Calculated properties

MgMn2CrSe4 [I222, No. 23] / PBE / total magnetic moment per atom 0.00 μB/atom
GdBi2O4I [P4/mmm, No. 123] / r2SCAN / total magnetic moment per atom 0.00 μB/atom
Sc2Pd [P-62m] / PBE / total magnetic moment per atom 0.00 μB/atom
GdRhSi [P-6m2, No. 187] / PBE / total magnetic moment per atom 0.00 μB/atom
TeO3 [Imma] / r2SCAN / total magnetic moment per atom 0.00 μB/atom
LiCa2Mg [P4/mmm, No. 123] / r2SCAN / total magnetic moment per atom 0.00 μB/atom
Tl2Cd3Se4 [Pmc21, No. 26] / r²SCAN+rVV10 / total magnetic moment per atom 0.00 μB/atom
Sr2PtCrO6 [P21/c] / r2SCAN / total magnetic moment per atom 0.20 μB/atom
Ba2MgCd3Bi4 [P-4m2] / PBE / total magnetic moment per atom 0.00 μB/atom
KSbO3 [I4132, No. 214] / r2SCAN / total magnetic moment per atom 0.00 μB/atom
NaAgF2 [P63/mmc, No. 194] / r²SCAN+U / total magnetic moment per atom 0.00 μB/atom
Yb3(PO4)2 [R-3m, No. 166] / PBE / total magnetic moment per atom 0.00 μB/atom
Y2NCl3 [C2/c] / PBE / total magnetic moment per atom 0.00 μB/atom
LiCr2F6 [P42/mmc] / r²SCAN+U (remark: the magnetic order is undecided) / total magnetic moment per atom 0.00 μB/atom
Ni2Se3 [Cmc21, No. 36] / r2SCAN (remark: the magnetic order is undecided) / total magnetic moment per atom 0.00 μB/atom
LaSiBO5 stillwellite [P31, No. 144] / r2SCAN / total magnetic moment per atom 0.00 μB/atom